Formula; Case; Theory; Remark; Result
undercoordinated Si atom with one dangling bond and one bond each to Ge, O and Si in the vicinity of the interface of SiO2 with strained Si0.5Ge0.5(001) lattice-matched to Si; Si0.5Ge0.5 side of interface 2, d = 0.7 Å; HISS; "one site in one model; the same calculation in HSE06 failed its lab check on Si and SiC"; effective correlation energy U (charge 0) 1.01 eV
interstitial O2 molecule in a-InGaZnO of composition In:Ga:Zn = 4:1:1; site bordering a void, geometry at charge 0: spin-triplet O2, both O atoms without metal bonds; HISS; "a learned potential made the glass; not checked against measurements, and a related check on crystals missed; one site in one model"; effective correlation energy U 0.24 eV
interstitial O in amorphous In-Ga-Zn-O with an In:Ga:Zn atomic ratio of 2:1:3; at a site where it rests at charge 0 as a peroxide ion, with O bonded to Zn at 1.90 Å, Zn at 2.05 Å, and O bonded to Zn at 2.08 Å, Zn at 2.12 Å, In at 2.14 Å; r²SCAN; "a learned potential made the glass; not checked against measurements, and a related check on crystals missed; a single hole may be bound too weakly; one site in one model"; effective correlation energy U -0.10 eV
N on O's site in amorphous In-Ga oxide (In:Ga = 2:1); at an O site originally bonded to In at 2.12 Å, In at 2.15 Å, In at 2.24 Å, In at 2.26 Å; DD-PBE0; "a learned potential made the glass; not checked against measurements, and a related check on crystals missed; a single hole may be bound too weakly; one site in one model"; effective correlation energy U -0.50 eV
interstitial O in amorphous In-Zn oxide (In:Zn = 1:1); at a site where it rests at charge 0 as a peroxide ion, with O bonded to Zn at 2.12 Å, In at 2.19 Å, and O bonded to In at 2.25 Å, In at 2.34 Å, In at 2.55 Å; HSE; "a learned potential made the glass; not checked against measurements, and a related check on crystals missed; a single hole may be bound too weakly; one site in one model; includes a lasting rearrangement of the glass"; effective correlation energy U -1.05 eV
single N-for-O substitution in an amorphous InGaZnO4 model obtained by cooling at 3 K ps⁻¹; O site originally coordinated by two Ga at 1.84 and 1.86 Å and one In at 2.20 Å; HISS; "a learned potential made the glass; not checked against measurements, and a related check on crystals missed; a single hole may be bound too weakly; one site in one model; includes a lasting rearrangement of the glass"; effective correlation energy U 0.54 eV
V_N near the a-Al2O3/a-Si3N4 interface; z = 0.2 Å into a-Si3N4 (z = 0 at interface 2), bonding neighbors: 2 Al, 2 Si; HISS; "one site in one model; the defect moves or rebonds away from this site; includes a wider rearrangement of the stack; the same calculation in HSE06 missed its lab check"; effective correlation energy U (charge +1) 0.47 eV
V_O near the Al2O3/4H-SiC(0001) interface; 0.8 Å into the amorphous Al2O3 from interface 1, the Si face, (0001), of 4H-SiC against Al2O3, at a site bonded to 1 Al + 1 Si; r²SCAN; "one site in one model; includes a wider rearrangement of the stack; a lower structure may be missing; the same calculation in HSE06 missed its lab check"; effective correlation energy U (charge +1) 0.01 eV
interstitial O in amorphous Ga2O3; at a site where it rests at charge 0 as a peroxide ion, with O bonded to Ga at 1.97 Å, Ga at 2.01 Å, and O bonded to Ga at 1.88 Å, Ga at 2.12 Å; DD-PBE0; "a learned potential made the glass; not checked against measurements, and a related check on crystals missed; a single hole may be bound too weakly; one site in one model"; effective correlation energy U -0.99 eV
interstitial H near the interface of SiO2 on Si(110); 3.4 Å into the Si from interface 2, bonded to 2 Si at charge +1, bonded to 1 Si at charge -1; HISS; "one site in one model; its depth differs with its charge; the same calculation in HSE06 missed its lab check"; effective correlation energy U (charge 0) 0.02 eV
interstitial hydrogen near the interface between amorphous HfO2 and the underlying amorphous SiO2; amorphous SiO2 layer, 4.0 Å away from interface 2, bonded to 1 oxygen when the charge is +1 and to 1 silicon when it is -1; r²SCAN; "one site in one model; includes a wider rearrangement of the stack; its depth differs with its charge; the same calculation in HSE06 missed its lab check"; effective correlation energy U (charge 0) -1.71 eV
interstitial O in amorphous In-Ga-Zn-O with an In:Ga:Zn atomic ratio of 1:1:2; site whose q = 0 optimized structure is a peroxide, cation distances 1.96 Å (Zn) and 2.16 Å (In) for one O, 2.00 and 2.25 Å (both Zn) for the other; r²SCAN; "a learned potential made the glass; not checked against measurements, and a related check on crystals missed; a single hole may be bound too weakly; one site in one model"; effective correlation energy U -0.41 eV
Si vacancy near the interface of SiO2 on the polar faces of 4H-SiC (model 4); 3.8 Å from the SiO2/4H-SiC(000-1) interface (C face, interface 2), on the SiC side, site bonded to 4 C; HISS; "one site in one model; the same calculation in HSE06 missed its lab check"; "effective correlation energy U (charge -2) 0.49 eV; effective correlation energy U (charge -3) 0.50 eV"
O vacancy near the interface of amorphous HfO2 on single-layer WSe2; z = 2.0 Å into a-HfO2 (z = 0 at interface 2), bonding neighbors: 3 Hf; TASK; "one site in one model; the defect moves or rebonds away from this site; a lower structure may be missing; the same calculation in HSE06 missed its lab check"; effective correlation energy U (charge +1) -2.49 eV
self-trapped-hole peroxide state (q = +2) in amorphous In2O3; localized within a few Å of an O site at the valence band maximum, originally coordinated by three In at 2.03, 2.07 and 2.07 Å; HSE06 (relaxed in HSE06); "a learned potential made the glass; not checked against measurements, and a related check on crystals missed; one site in one model"; effective correlation energy U -0.89 eV
N vacancy close to the GaN(1-100)/SiO2 interface; 4.4 Å into the GaN from interface 2, site bonded to 4 Ga; TASK; "one site in one model; the same calculation in HSE06 missed its lab check"; "effective correlation energy U (charge +2) -0.12 eV; effective correlation energy U (charge +1) 2.75 eV; effective correlation energy U (charge 0) 0.14 eV"